Simulation summary

HSE06@PBE predicts that K4PbI6 (space group Pbam) (+3% uniaxial strain along [001], other dimensions held) has a computed smallest direct gap of 3.803 eV.

HSE predicts that ordered Sc0.5Al0.5N (space group P4/mmm, #123) (+0.8% biaxial strain in the (100) plane) has a computed smallest direct gap of 1.802 eV.